First-principles data

crystal; symmetry; case; method; remark; result
surface obtained by adding 3.4 HCl units per nm² to clean Si(100) with p(2×2) dimer buckling; -; recoil ejection of SiCl from the surface, 1.18 nm² cell, 0 K, initial velocity along the outward normal given to the whole SiCl unit, which is anchored by 3 Si-Si bonds and whose Si sits 1.95 Å below the top atom; r2SCAN molecular dynamics; not checked against measurements; "outward kinetic energy left to the SiCl once it has escaped (estimated after a recoil of 10.13 eV) 0.52 eV; outward kinetic energy left to the SiCl once it has escaped (estimated after a recoil of 11.38 eV) 3.06 eV"
gaseous ScOF; -; name: fluorooxoscandium; ωB97M-V//ωB97X-D3(BJ); -; "Sc 4s share of the extra electron's orbital in the relaxed anion 60 %; Sc 3d share of the extra electron's orbital in the relaxed anion 8 %; share of the extra electron's orbital in the relaxed anion that lies outside the free atoms' occupied shells 30 %; root-mean-square radius of the extra electron's orbital in the relaxed anion 2.5 Å"
three-coordinated Si dangling-bond site (all three neighbours Si) near the interface of HfO2/SiO2 on a Si(001) substrate; -; 0.4 Å into the Si from interface 1, the upper (001) face of Si against SiO2, total charge +1, reaction: Si-H + H on an anion → bare Si + H2; HISS; "one path at one site in one model; the products have a lower arrangement; the same calculation in HSE06 missed its lab check"; energy of the final state relative to the neutral dangling bond alone, H2 in the gas and a hole at the valence edge of Si -0.16 eV
isolated neutral As–Br diatomic system; -; pair energy minus the sum of the isolated-atom energies, lowest state found; scalar-relativistic PBE0; not checked against measurements; "interaction energy (0.25 Å apart) 11666.2 eV; interaction energy (0.3 Å apart) 7518.5 eV; interaction energy (0.35 Å apart) 5022.0 eV; interaction energy (0.4 Å apart) 3513.5 eV; interaction energy (0.45 Å apart) 2506.8 eV; interaction energy (0.5 Å apart) 1830.5 eV"
the aqueous cleavage of the Si-Si bond of SiH2(SiH3)-SiH3 (a cluster model of silicon) by HF with acetic acid; -; 3 further explicit waters, etchant at 1 mol/L, its parts already together, associative path; ωB97M-V/C-PCM//B3LYP-D4; this method missed its lab check; "Gibbs energy barrier at 25 °C (largest rise from the reactants or any minimum reached first) 113.1 kJ/mol; log10 of the Eyring rate per bond in s⁻¹ (25 °C, 1 mol/L of preassociated etchant) -7.0"
HF/a-HfO2 (coverage 7.5 nm⁻², clean starting surface); -; surface unit cell of 1.20 nm²; r2SCAN+rVV10; "a rebuilt layer, which a real surface needn't reach; one patch of a glass that a learned potential made"; "mean Bader charge (added F bonded to 1 Hf) -0.75 e; mean F-Hf bond length (added F bonded to 1 Hf) 1.967 Å"
unsupported defect-free monolayer hexagonal BN carrying a single fluorine atom; -; -; transition-state theory on r2SCAN+rVV10; "not checked against measurements; bonds of the sheet break open; the atom probably desorbs more easily than it passes; rough, by a factor of ten or more; no tunnelling"; "log10 of the rate of crossing the barrier through the sheet in s⁻¹ (from where it lands, 25 °C) -77.8; log10 of the prefactor for crossing the barrier through the sheet in s⁻¹ (from where it lands, 25 °C) 12.1; log10 of the rate of crossing the barrier through the sheet in s⁻¹ (from where it lands, 400 °C) -27.5; log10 of the prefactor for crossing the barrier through the sheet in s⁻¹ (from where it lands, 400 °C) 12.3"
an isolated pair of neutral P and Ga atoms; -; lowest electronic state found, relative to the separate atoms; scalar-relativistic CCSD(T); not checked against measurements; "interaction energy (1.8 Å apart) -0.143 eV; interaction energy (2 Å apart) -1.374 eV"
the gas-phase reaction Ge(SiH3)Cl3 → Ge(SiH3)Cl2 + Cl; -; -; a collision-limit estimate on CCSD(T)//PBE0-D3(BJ); not checked against measurements; "log10 of an upper bound on the high-pressure rate constant in s⁻¹ (200 °C) -23.9; log10 of an upper bound on the high-pressure rate constant in s⁻¹ (300 °C) -16.6; log10 of an upper bound on the high-pressure rate constant in s⁻¹ (400 °C) -11.6"
the gas-phase dissociative ionization e⁻ + Ru(NMe2)2 → Ru(NMe2) + NMe2⁺ + 2 e⁻; -; -; B2GP-PLYP-D3(BJ)//ωB97X-D3(BJ); "not checked against measurements; a ground state's spin is unsure; the ion is taken intact, though it has a lower isomer"; thermochemical threshold energy at 0 K 11.83 eV
(21-30)-plane 180° domain wall of wz-Al0.250Ga0.750N; -; IDB* inversion domain boundary, kinks every 2½ unit cells, wall step by motion of these kinks, one realization of random disorder on 216 sites; LDA on r2SCAN+rVV10 geometries; not checked against measurements; wall energy 370 mJ/m²
bare Mo(110); -; "surface Mo atom (bonded to 10 Mo, and to O of the adsorbate; 0.2 Å above the adsorbate-free surface's top heavy atom; one of 2 alike) beside intact adsorbed W(CO)6, coverage 0.89 per nm²"; r2SCAN on r2SCAN+rVV10 geometries; partly dissociated, with a bond stretched by over 18%; "Bader charge of Mo (ground state) 0.17 e; Bader charge of Mo (with the core hole, counting its charge) -0.24 e; range of the initial-state Mo 3d5/2 shifts over the like atoms (highest less lowest) 0.05 eV"
gallium mononitride (GaN); -; tungsten interstitial (W_i), charge +4, atom: W with 5 N at 1.78 to 2.24 Å and 5 Ga at 2.42 to 2.65 Å, part of the defect; r2SCAN ΔSCF; "such values missed their lab check, which had only other elements; the reference defect: metastable, as the same atoms form a lower defect"; "core-level W 4f binding-energy shift (relative to interstitial W at charge 0) 4.40 eV; initial-state part of the W 4f shift (relative to interstitial W at charge 0) 4.33 eV; final-state (screening) part of the W 4f shift (relative to interstitial W at charge 0) 0.07 eV"
Ta in place of one Si atom in the top plane of the Si-terminated hexagonal MoSi2(10-11) surface; -; -; BEEF-vdW on rescaled rev-vdW-DF2 geometries; the same calculation in rev-vdW-DF2 missed its lab check on pure metals; "substitution energy (Ta taken from solid Ta, Si returned to solid Si) 1.13 eV; segregation energy (from the like site 4.5 Å deep, negative if this site is favored) -0.61 eV"
the aqueous cleavage of the Si-H bond of Si(SiH3)(NH2)(OH)-H (a cluster model of silicon with nitrogen) by F⁻; -; 3 further explicit waters, etchant at 1 mol/L, associative path; PBE0-D3(BJ)/SMD//B3LYP-D4; this method missed its lab check; "Gibbs energy of the third intermediate relative to the separated reactants (adduct, 25 °C) 25.9 kJ/mol; Gibbs energy of the fourth transition state relative to the separated reactants (Si-H breaks, 25 °C) 65.9 kJ/mol; Gibbs energy of the fourth intermediate relative to the separated reactants (with the bond broken and a new group on the center, 25 °C) 30.9 kJ/mol; Gibbs energy of the fifth transition state relative to the separated reactants (H transfer, 25 °C) 34.4 kJ/mol; Gibbs energy of the product complex relative to the separated reactants (25 °C) -52.5 kJ/mol"
the gas-phase reaction WOF4 → WOF3 + F; -; -; a collision-limit estimate on CCSD(T)//PBE0-D3(BJ); not checked against measurements; "log10 of an upper bound on the high-pressure rate constant in s⁻¹ (200 °C) -40.8; log10 of an upper bound on the high-pressure rate constant in s⁻¹ (300 °C) -30.5; log10 of an upper bound on the high-pressure rate constant in s⁻¹ (400 °C) -23.2"
an interstitial O2 molecule in amorphous In-Ga-Zn oxide (In:Ga:Zn = 3:1:1); -; mean over sites beside voids, Fermi level at the conduction band minimum, against O2 gas; r2SCAN meta-GGA; "a learned potential made the glass; not checked against measurements, and a related check on crystals missed; without dispersion"; "formation energy (charge 0) 0.53 eV; formation energy (charge -1) 0.38 eV; formation energy (charge -2) 0.42 eV"
Y–Ga co-doped polar o-phase Hf0.5Zr0.5O2 (Pca2_1) with Y on 3.12% and Ga on 3.12% of cation sites, compensated by vacancies on 1.56% of O sites; -; unstressed, disorder represented by a single Hf15Zr15YGaO63 quasirandom cell; r2SCAN meta-GGA; -; "mean static permittivity (at fixed strain) 24.3; static permittivity along the long axis a (at fixed strain) 20.7; static permittivity along b (at fixed strain) 25.5; static permittivity along the polar axis c (at fixed strain) 26.8"
gas-phase ligand-exchange reaction WOCl4 + Al(CH3)3 → WO(CH3)Cl3 + Al(CH3)2Cl; -; -; ωB97M-V//ωB97X-D3(BJ); -; "Eckart tunneling factor at the highest transition state (100 °C) 1; Eckart tunneling factor at the highest transition state (200 °C) 1; Eckart tunneling factor at the highest transition state (300 °C) 1; Eckart tunneling factor at the highest transition state (400 °C) 1"
low-cristobalite SiO2(101) carrying 4.9 single (non-geminal) silanols per nm²; -; "MoO2Cl2 adsorbed on a full inhibitor layer of (dimethylamino)trimethylsilane (bound by SiMe3(NMe2) + H* → SiC3H9* + C2H7N; 2.5 per nm²), 1.63 nm² slab cell, gas phase at 10 Pa"; transition-state theory on HSE06-D3(BJ)//r2SCAN+rVV10; "not checked against measurements; with estimated vibrations"; log10 of the equilibrium fractional coverage by the intact molecule, ignoring reactions (400 °C) -9.3
formation of the SnCl3⁻ product ion from gas-phase SnCl3(NiPr2)⁻ by NiPr2 loss; -; -; ωB97M-V//ωB97X-D3(BJ); not checked against measurements; dissociation energy at 0 K 0.36 eV
polar o-phase (Pca21) ZrO2 (111) film with 8 layers of metal ions and vacuum on both sides; -; c-axis polarization, substitution of 2 F for one O on both sides of the slab (4 per side, cell area 46 Å²); r2SCAN on r2SCAN+rVV10 geometries; not checked against measurements; "energy of the crystal that it was cut from relative to the bulk monoclinic (P21/c) phase 50.0 meV per cation; vacuum level at the polarization's positive face minus that at its negative face -1.89 eV"
zinc-blende GaAs; F-43m; N on As's site next to interstitial H, charge +1, C3v symmetry; PBEsol at r2SCAN's lattice; -; bond length H-N (at the defect, 64-site cell, one k-point) 1.039 Å
hexagonal cadmium(II) sulfide (CdS); P6_3mc, No. 186; arsenic on a sulfur site at an I2-type (0001) stacking fault, q = -1; r2SCAN meta-GGA; -; "Bader charge of As (on the site nearest the fault plane) -0.78 e; distance from As to its nearest atom (on the site nearest the fault plane) 2.535 Å; Bader charge of As (far from the fault) -0.79 e; distance from As to its nearest atom (far from the fault) 2.537 Å"
gas-phase dissociative electron attachment e⁻ + MnMe2 → MnMe + CH3⁻; -; -; PBE0-D3(BJ)//ωB97X-D3(BJ); "not checked against measurements; a ground state's spin is unsure"; thermochemical threshold energy at 0 K 2.76 eV
gas-phase oxidative addition of H2O to RhCl(CO) to form RhH(OH)Cl(CO); -; -; PW6B95-D3(BJ)//ωB97X-D3(BJ); the same calculation in ωB97M-V missed its lab check on activation energies; activation enthalpy at 298 K (from separated reactants, triplet path) 152.0 kJ/mol
single adsorbed nickel atom on bare (0001)-oriented theta-TaN terminated by its tantalum plane; -; -; RPBE; the same calculation in r2SCAN+rVV10 missed its lab check on barriers; hopping diffusion barrier in the easiest direction 0.308 eV
F⁺ fragment ion production via e⁻ + CH2FCHF2 → CH2FCHF + F⁺ + 2e⁻ in the gas phase; -; parent molecule: 1,1,2-trifluoroethane; B2GP-PLYP-D3(BJ)//ωB97X-D3(BJ); this method's mean absolute error is over its lab check's limit; thermochemical threshold energy at 0 K 22.33 eV
polar orthorhombic (Pca21) ZrO2 with Sc on 3.12% of the cation sites and F on 1.56% of the anion sites; -; zero external stress, one Zr31ScO63F SQS supercell, one domain, index 1 for the long axis and 3 for the polar axis, pointing along P relative to fluorite; HSE06 hybrid DFT; not checked against measurements; "piezoelectric constant d33 -1.5 pm/V; piezoelectric constant d31 -4.3 pm/V; piezoelectric constant d32 -2.5 pm/V; piezoelectric constant d15 -4.1 pm/V; piezoelectric constant d24 6.9 pm/V; piezoelectric constant d33,f of a clamped film (along c) -3.41 pm/V"
tetragonal (P42/nmc) Hf0.5Zr0.5O2 with Lu on 12.5% of the cation sites and compensating vacancies on 3.12% of the O sites; -; stress-free, one quasi-random Hf14Zr14Lu4O62 cell; HSE06 hybrid DFT; not checked against measurements; mean optical permittivity 4.48
surface-fluorinated α-Al2O3(0001), 10.2 F nm⁻²; -; reaction Al* + F* + Zn(C2H5)2(g) → Al(C2H5)* + ZnF(C2H5)(g) at a top Al atom (originally bonded to 3 F and 3 O), surface: rebuilt, cell area: 1.37 nm²; r2SCAN+rVV10; "not checked against measurements; a state may be metastable; the starting site has a lower form; the surface has many rebuilt forms, and lower ones may exist"; reaction energy of the ligand's uptake 0.62 eV
a-InGaZnO (In:Ga:Zn = 4:2:3); -; "O atom (bonded to 2 In and 1 Zn; 2.67 Å from the defect) at an O vacancy (charge +2; the missing O was bonded to 4 In; nearest metals In at 2.3 Å, In at 2.3 Å, In at 2.6 Å, In at 2.6 Å and In at 3.3 Å)"; HSE06 on r2SCAN geometries; "such values missed their lab check; a learned potential made the glass"; quadrupole coupling C_Q of ¹⁷O 5.53 MHz